Simulation summary

crystal, space group, theory, volume-normalized absorption cross section of a small nanosphere in water (400–700 nm) [μm²/μm³], volume-normalized absorption cross section of a small nanosphere in water (700–1350 nm) [μm²/μm³]
TiCuSb, I4/mmm, r²SCAN, 14, 6.1
Sr2Au4InGe3, P-4m2, r²SCAN, 22, 6.3
Ba2MgPt4Sb3, P-4m2, r²SCAN, 21, 8.2
ordered Ba0.75Ca0.25Pt2, R3m, r²SCAN, 19, 5.0